barium oxide in P42/mnm by LDA → computed bandgap 1.41 eV [measured: BaO (Fm-3m): band gap = 4.2 eV (single crystal)]
HfNb2C2 in C2/m by r2SCAN → computed bandgap 0.00 eV
ZrVAl2 in P4/mmm by WC → computed bandgap 0.00 eV
Li2LaBiSe3S in Pm by HSE06 → computed bandgap 2.22 eV
CoNi4Al5 in P4/mmm by rSCAN → computed bandgap 0.00 eV
CdAl2SiN4 in I-42m, at p = 10 GPa by HSE06 → computed bandgap 4.00 eV
TiV5Al2C4 in P3m1 by mBEEF → computed bandgap 0.00 eV
Ta2Nb3Mn in R-3m by SG4 → computed bandgap 0.00 eV
In2Ga2AsP2Sb in P2, -1% (100) biaxial strain by HSE06 → computed bandgap 0.68 eV
Cu2CdSiS2Te2 in C2, -1% [001] uniaxial strain by AM05+U → computed bandgap 0.92 eV
Cu2Ag2SnSb in P4mm by HISS+SOC → computed bandgap 0.00 eV
LaAu2Si2 in Fmmm by MS0 → computed bandgap 0.00 eV
PbCd3SeTe3 in Pmm2 by HSE06 → computed bandgap 1.70 eV
MgLi2SiSSe3 in Cm by PBEsol → computed bandgap 2.35 eV
beta-molybdenum monoboride in Cmcm, -0.8% (001) biaxial strain by HSE06 → computed bandgap 0.00 eV [measured: unstrained MoB (β, Cmcm): band gap = 0 eV (metallic, no gap)]
scheelite hafnium germanate, +2.4% [100] uniaxial strain by HSE06 → computed bandgap 6.00 eV